Computed values

Task: estimate the RPBE//rev-vdW-DF2 result for the reaction Ir(MeCp)* + O* → Ir* + cyclo[C(CH3)CH(O)CHCHCH]* on Ir(100) (remark: this method puts whole depositions too far uphill).
Answer: ΔrE for separately adsorbed species 1.39 eV

Q: What does r2SCAN+rVV10//rev-vdW-DF2 give for the reaction Hf(N(CH3)2)2(NH3)(Cp)* → Hf(N(CH3)2)2(NH2)(Cp)* + H* on Hf/N-terminated HfN(100) (remark: this method puts whole depositions too far uphill)?
A: The ΔrE for separately adsorbed species is -1.82 eV.

Q: What does rev-vdW-DF2 give for the fragmentation of surface-bound Si₃H₈ into SiH₃SiH₂ and SiH₃ adsorbates on Si-terminated Mo₃Si(110) after preadsorption of 14.8 × 10¹⁴ F atoms/cm² (slab area 1.35 × 10⁻¹⁴ cm² per cell) (remark: not checked against measurements; the surface itself rearranges; the layer rearranges into a lower form than its reference; it may split as it lands; the layer rearranges into a higher form than its reference, and a lower one may exist; the layer has a lower arrangement that the search missed; may include a further rebuilding of the surface)?
A: The ΔrE for separately adsorbed species is -0.01 eV.

Task: estimate the rev-vdW-DF2 result for the dissociation of adsorbed HCOOH into adsorbed CHOH and O on the Rh(211) surface precovered with 1.7 MeCp ligands per nm² (slab area 1.78 × 10⁻¹⁴ cm² per cell) (remark: not checked against measurements; the layer has a lower arrangement that the search missed).
Answer: ΔrE for separately adsorbed species -0.22 eV

Q: What does r2SCAN+rVV10 give for the ligand transfer F* + SiBr4 → Br* + SiFBr3, which hands Br to a top Al atom (originally bonded to 5 F) on α-AlF3(01-12) at its fivefold site (1.92 nm² cell) (remark: not checked against measurements; the ligand ends on another atom)?
A: The reaction energy at infinite separation of both reactants and products is -0.17 eV and the E_des(product) is 0.35 eV.

Q: What does RPBE//rev-vdW-DF2 give for loss of a C atom from CH₃C(C)(CH₂)NH₂* to the Pt(111) surface, leaving CH₃C(CH₂)NH₂* + C* (remark: not checked against measurements)?
A: The ΔrE for separately adsorbed species is -0.36 eV.

Q: What does rev-vdW-DF2 give for SiCl₄* → SiCl₃* + Cl* on Si-terminated NiSi₂(111) with 13.0 Si/nm² preadsorbed (slab area 1.15 × 10⁻¹⁴ cm² per cell) (remark: not checked against measurements; the surface itself rearranges)?
A: The ΔrE for separately adsorbed species is -0.99 eV.

Q: What does optB88-vdW//rev-vdW-DF2 give for the elementary step AlH(CH₃)₂I* → Al(CH₃)₂I* + H* on the Al/Cu-terminated η2-CuAl(001) surface, with cell axes ordered b < c < a (remark: this method puts whole depositions too far uphill)?
A: The ΔrE for separately adsorbed species is 0.01 eV.

Task: estimate the r2SCAN+rVV10//rev-vdW-DF2 result for the elementary step Ta(CH₃)₂(NH)Cl(ad) → Ta(CH₃)₂Cl(ad) + NH(ad) on ε-TaN(101̄1) terminated by N atoms (remark: this method puts whole depositions too far uphill).
Answer: ΔrE for separately adsorbed species 0.28 eV

Task: estimate the RPBE//r2SCAN+rVV10 result for the reaction O-H* + O-SnCl3* → (O)2SnCl2* + HCl (later ligand exchange; following O-H* + SnCl4 → O-SnCl3* + HCl; the grafted Sn is bonded to one O and one OH of the surface) on hydroxylated rutile SnO₂(110) at terminal and bridging OH coverages of 4.7 and 4.7 per nm² (slab model with a 1.29 nm² lateral cell) (remark: not checked against measurements; sensitive to the slab's thickness).
Answer: reaction energy ΔEr to the isolated products 0.80 eV, ΔE_rxn (adsorbed products, before desorption) 0.73 eV and energy required to desorb the gaseous product 0.07 eV

Task: estimate the optB88-vdW//rev-vdW-DF2 result for the reaction Al(N(CH3)2)2(CH3)* → Al(N(CH3)2)(CH3)* + N(CH3)2* on Al-terminated D023-ZrAl3(110) (remark: this method puts whole depositions too far uphill).
Answer: ΔrE for separately adsorbed species -0.30 eV

Task: estimate the rev-vdW-DF2//r2SCAN+rVV10 result for the reaction Sb (adatom) + Si (top layer) → Sb (top layer) + Si (adatom) (an adatom's exchange into the top layer) on clean Si(001)-2×1, strained by +1.5% in its plane (2.44 nm² cell) (remark: not checked against measurements; a bare dimer is flat rather than buckled in some state; on this stretched face a flat dimer may be lower).
Answer: energy of the products relative to the reactants 0.06 eV

Task: estimate the optB88-vdW//rev-vdW-DF2 result for the reaction Al(N(CH3)2)(acac)* → Al(acac)* + N(CH3)2* on Al/Cu-terminated θ-CuAl2(101) (acac: acetylacetonate) (remark: this method puts whole depositions too far uphill).
Answer: ΔrE for separately adsorbed species 0.68 eV

Task: estimate the rev-vdW-DF2 result for NH₃(ads) → NH₂(ads) + H(ads) on Ru(0001) at a C₂H₅ precoverage of 3.9 nm⁻² (slab area 1.02 × 10⁻¹⁴ cm² per cell) (remark: not checked against measurements).
Answer: ΔrE for separately adsorbed species -0.27 eV

Task: estimate the r2SCAN+rVV10//rev-vdW-DF2 result for the reaction SiH2I2* → SiH2I* + I* on Ni-terminated δ-Ni2Si(100) (axes b < a < c) precovered with 2.9 CH2CHCH2 per nm² (1.05 nm² cell) (remark: not checked against measurements; the layer rearranges into a higher form than its reference, and a lower one may exist; it may split as it lands).
Answer: ΔrE for separately adsorbed species -0.56 eV

Task: estimate the r2SCAN+rVV10 result for the etch step (*As)2(*AsBr)GaBr → the surface without it + GaBr(g) (GaBr leaving; once the site has reacted with 1 Br2) on bare In0.5Ga0.5As(110) (1.46 nm² cell) (remark: not checked against measurements; the alloy is an ordered stand-in).
Answer: overall reaction energy to the desorbed products 3.00 eV

Q: What does r2SCAN on r2SCAN+rVV10 geometries give for the reaction Si-O + HCl → Si-Cl + H-O of one molecule with one Si-O bond in amorphous SiOₓ with x = 1.5 (modelled as Si44O66) (mean over 2 typical bonds) (remark: the same calculation in r2SCAN+rVV10 missed its lab check on reaction energies; the glass is a bond-switching model; at some sites the attacked bond doesn't fully break)?
A: The net reaction energy E_rxn (reference: molecule in vacuum and empty glass matrix, negative values favorable) is 1.27 eV.

Q: What does RPBE//rev-vdW-DF2 give for CH₃OH(ads) → CH₃O(ads) + H(ads) on Mo(110) at a CO precoverage of 7.1 nm⁻² (slab area 1.12 × 10⁻¹⁴ cm² per cell) (remark: not checked against measurements)?
A: The ΔrE for separately adsorbed species is -0.84 eV.

Q: What does ωB97M-V//r2SCAN+rVV10 give for the reaction O-H* + O-Zr(NEtMe)3* → (O)2Zr(NEtMe)2* + HNEtMe (later ligand exchange; following O-H* + Zr(NEtMe)4 → O-Zr(NEtMe)3* + HNEtMe; the grafted Zr is bonded to one O and one OH of the surface) on OH-terminated amorphous Ta₂O₅ (4.7 OH/nm²) (slab model with a 1.27 nm² lateral cell) (remark: not checked against measurements; may be largely strain; one patch of a glass that a learned potential made)?
A: The reaction energy ΔEr to the isolated products is -0.14 eV, the ΔE_rxn (adsorbed products, before desorption) is -1.33 eV and the energy required to desorb the gaseous product is 1.19 eV.

Task: estimate the rev-vdW-DF2 result for I abstraction from adsorbed SiI₃OCH(CH₂N(CH₃)₂)(CH₃), giving SiI₂OCH(CH₂N(CH₃)₂)(CH₃)* and I*, on Ni/Si-terminated NiSi(010) (axes b < a < c) (remark: not checked against measurements; the surface itself rearranges).
Answer: ΔrE for separately adsorbed species -1.71 eV

Q: What does r2SCAN+rVV10//rev-vdW-DF2 give for the decomposition of (CH₃)₃CN* to CH₃C(CH₂)(CH₃)N* + H* over silicon-terminated tetragonal MoSi₂(112) with preadsorbed nitrogen (7.3 atoms/nm²) (slab area 1.24 × 10⁻¹⁴ cm² per cell) (remark: not checked against measurements; the surface itself rearranges; an adsorbed state may be short-lived; the layer rearranges into a higher form than its reference, and a lower one may exist; the layer has a lower arrangement that the search missed; may include a further rebuilding of the surface)?
A: The ΔrE for separately adsorbed species is -0.69 eV.

Task: estimate the r2SCAN+rVV10//rev-vdW-DF2 result for the reaction Si(CH3)3(OH)* → Si(CH3)3* + OH* on W(110) (remark: not checked against measurements).
Answer: ΔrE for separately adsorbed species -0.87 eV

Q: What does PBE0-D3(BJ) on r2SCAN+rVV10 geometries give for the reaction Hf-N + HCl → Hf-Cl + H-N of one molecule with one Hf-N bond in amorphous Hf2Si2O5N2 (at one 2.01 Å bond picked for a low transition state, with the attacked Hf bonded to 3 O and 2 N, and the leaving N to 4 Hf at angles of 96°, 103° and 151° to the bond) (remark: the same calculation in r2SCAN+rVV10 missed its lab check on reaction energies; a learned potential made the glass; other bonds change too; the search is unsure in glasses with a metal; the molecule falls apart with no barrier; the attacked bond doesn't fully break)?
A: The net reaction energy E_rxn (reference: molecule in vacuum and empty glass matrix, negative values favorable) is -1.30 eV.

Q: What does HSE06-D3(BJ)//r2SCAN+rVV10 give for the etch step (*Ge)2(*SiH)Ge• + SF4(g) → (*Ge)2(*SiH)GeF + SF3(g) (the dangling bond taking F from SF4) on H/Si₀.₅Ge₀.₅(100)-(2×1) at a coverage of one H on each dimer atom (simulation box with 1.22 nm² in-plane area) (remark: not checked against measurements; a structure isn't fully relaxed; one random arrangement of the alloy)?
A: The energy of reaction for infinitely separated reactants and products is -0.72 eV.

Task: estimate the RPBE//r2SCAN+rVV10 result for the reaction NH2* → NH* + H* (decomposition of an adsorbed fragment; the group's H moves to a surface C atom that is bonded to its site) at two bonded surface atoms (C-NH2 and bare C) on otherwise H-covered diamond(110) (1.07 nm² cell) (remark: not checked against measurements).
Answer: total-energy change on reaction 0.04 eV

Q: What does r2SCAN+rVV10 give for the reaction C2H4(g) → C2H4* (addition to dangling bonds; one C atom bonds to each site) at the two atoms of one dimer (bare Si and bare Si) on otherwise H-covered 3C-SiC(001)-2×1 (1.52 nm² cell) (remark: not checked against measurements)?
A: The overall reaction energy, from the separated reactants to the product is -2.89 eV.

Q: What does RPBE//r2SCAN+rVV10 give for the reaction O-H* + O-Sn(iPr)(NMe2)2* → (O)2Sn(iPr)(NMe2)* + HNMe2 (later ligand exchange; following O-H* + Sn(iPr)(NMe2)3 → O-Sn(iPr)(NMe2)2* + HNMe2; the grafted Sn is bonded to one O of the surface) on a-SiO₂ at a surface coverage of 4.1 OH/nm² (simulation box cross-sectional area: 1.45 nm2) (remark: not checked against measurements; may be largely strain; one patch of a glass that a learned potential made)?
A: The reaction energy ΔE with the products at infinite separation is -0.08 eV, the reaction energy to the adsorbed products, before desorption is 0.23 eV and the ΔE_des (gaseous product) is -0.31 eV.

Q: What does rev-vdW-DF2 on r2SCAN+rVV10 geometries give for the reaction Si-O + HBr → Si-Br + H-O of one molecule with one Si-O bond in OSG (SiCOH) with one methyl group per three Si atoms (modeled as Si₃₀C₁₀O₅₅H₃₀) (at a typical Si–O–Si linkage of 137°, breaking bond 1.62 Å, target Si bonded to 4 O, leaving O to 2 Si) (remark: the same calculation in r2SCAN+rVV10 missed its lab check on reaction energies; the glass is a bond-switching model; the attacked bond doesn't fully break)?
A: The net reaction energy E_rxn (reference: molecule in vacuum and empty glass matrix, negative values favorable) is 1.27 eV.

Task: estimate the HSE06-D3(BJ)//r2SCAN+rVV10 result for the etch step (*Si)2SiBr2 + Cl(g) → (*Si)SiBr2Cl + *Si• (Cl• breaking the Si-Si back bond; once the site has reacted with 1 Br2) on silicon (100)-(2×1) with a single bromine on each dimer atom (periodic surface cell, 1.18 nm² in area) (remark: not checked against measurements; includes the strain of a crowded layer; one ligand starts as a bridge to another atom; other bonds change too; without the halogen atom's spin-orbit coupling).
Answer: reaction energy ΔEr from the isolated reactants to the product -2.14 eV

Q: What does RPBE//rev-vdW-DF2 give for the reaction Ti(CH3CH(CH3)O)4* → Ti(CH3CH(CH3)O)3(CH3C(CH3)O)* + H* on Si-terminated C54-TiSi2(111) (remark: this method puts whole depositions too far uphill)?
A: The ΔrE for separately adsorbed species is 1.01 eV.

Q: What does RPBE//r2SCAN+rVV10 give for the etch step CCl4(g) → CCl3 (on 2 Ga) + Cl (on 1 Ga), where the CCl3 is held only through its Cl, with no bond from its C to the surface (CCl4 breaking its C-Cl bond) on bare (101̄0) surface of GaN (simulation box with 0.99 nm² in-plane area) (remark: not checked against measurements; a far lower form of the product probably exists; the path was followed in a higher electronic state)?
A: The energy of the product state with respect to the non-interacting reactants is 0.50 eV.

Task: estimate the RPBE//rev-vdW-DF2 result for the reaction AlClI3* → AlI3* + Cl* on Al-terminated NiAl(100) (remark: this method puts whole depositions too far uphill; an adsorbate has partly split).
Answer: ΔrE for separately adsorbed species -0.04 eV